Simulation summary

| Formula | Case | Theory | Remark | ΔETS relative to the clean surface (gas-phase reference for both) [eV] |
|---|---|---|---|---|
| reaction Ru(C6H6)(tmm)* → Ru(C6H6)* + tmm* on Ru(0001) precovered with 3.1 tmm per nm² | 1.59 nm² cell, tmm: trimethylenemethane | optB88-vdW//rev-vdW-DF2 | the same calculation in rev-vdW-DF2 missed its lab check on clean surfaces' barriers; the clean surface's value is doubtful; only an estimate, as no saddle converged; it binds differently on the clean surface | 5.61 |
| surface reaction MoCl4(ads) + H(ads) → MoCl3(ads) + HCl(ads) on Mo(321) bearing 10.8 preadsorbed H per nm² | 1.11 nm² cell | optB88-vdW//rev-vdW-DF2 | the same calculation in rev-vdW-DF2 missed its lab check on clean surfaces' barriers; the layer rearranges into a higher form than its reference, and a lower one may exist; only an estimate, as no saddle converged; the clean surface's value is doubtful | 0.84 |
| Si2Cl6* → SiCl2SiCl3* + Cl* on NiSi(111) (Ni/Si-terminated) with 1.9 nm⁻² of preadsorbed N,N'-dimethylacetamidinate | 1.54 nm² cell, Me-amd: N,N'-dimethylacetamidinate | r²SCAN+rVV10//rev-vdW-DF2 | the same calculation in rev-vdW-DF2 missed its lab check on clean surfaces' barriers; the search may have missed a lower arrangement of the layer; the clean surface's cell may differ in width | 0.06 |
| the reaction Rh(C2H4)2(acac)* + H* → Rh(C2H4)2* + Hacac* on Rh(111) precovered with 10.2 H per nm² | 1.57 nm² cell, Hacac: acetylacetone (enol), acac: acetylacetonate | r²SCAN+rVV10//rev-vdW-DF2 | the same calculation in rev-vdW-DF2 missed its lab check on clean surfaces' barriers; only an estimate, as no saddle converged; the slab's lower magnetic state isn't used; the clean surface's cell may differ in width; the clean surface's value is doubtful | 0.59 |
| reaction SiH(CH3)3* → SiH(CH3)2* + CH3* on Ir(111) precovered with 2.5 Me-amd per nm² | 1.61 nm² cell, Me-amd: N,N'-dimethylacetamidinate | RPBE//rev-vdW-DF2 | the clean surface's value is doubtful; the clean surface's cell may differ in width | 1.70 |
| the reaction Ru(acac)2(CO)2* → Ru(CH3C(O)CC(CH3)O)(acac)(CO)2* + H* on Al-terminated RuAl(100) precovered with 2.5 CH3 per nm² | 1.61 nm² cell, acac: acetylacetonate | optB88-vdW//rev-vdW-DF2 | the same calculation in rev-vdW-DF2 missed its lab check on clean surfaces' barriers; the barrier may be far too high, as the path may not begin at the reactant's lowest pose; the clean surface was searched harder than the layer | 0.13 |
| surface step MoO2Br2* + Si* → MoO2Br* + SiBr* on the Si-terminated tetragonal MoSi2(112) surface carrying 16.9 preadsorbed Si per nm² | 1.24 nm² cell | rev-vdW-DF2 | this method missed its lab check on clean surfaces' barriers; the layer has a lower arrangement that the search missed; the surface itself rearranges; the clean surface was searched harder than the layer | 0.30 |
| SiHCl3(ads) → SiHCl2(ads) + Cl(ads) on TiSi2(111) (C54 phase, Si termination, Si precoverage 8.8 nm⁻²) | 1.36 nm² cell | RPBE//rev-vdW-DF2 | it binds differently on the clean surface | 0.18 |
| the reaction SiCl2* → SiCl* + Cl* on Si-terminated Mo3Si(110) precovered with 14.8 F per nm² | 1.35 nm² cell | RPBE//rev-vdW-DF2 | the layer has a lower arrangement that the search missed; the barrier may be too high, as the path starts above the reactants' lowest state; the surface itself rearranges; counts from the reactant's rearranged layer; the top may be too high, as its layer is in a higher form than the reactant's; may include a further rebuilding of the surface; only an estimate, as no saddle converged | 2.62 |